First-principles data

PtIn2 on BAs(001); r2SCAN with HSE06 band edges (remark: this method failed its lab check); Schottky barrier height for electrons 1.02 eV; Schottky barrier height for holes 0.74 eV
Ti3Mn2O8 (C2/m); r2SCAN+U; √⟨u²⟩ per Cartesian component for Mn at 0 K 0.045 Å; √⟨u²⟩ per Cartesian component for Ti at 0 K 0.043 Å; √⟨u²⟩ per Cartesian component for O at 0 K 0.055 Å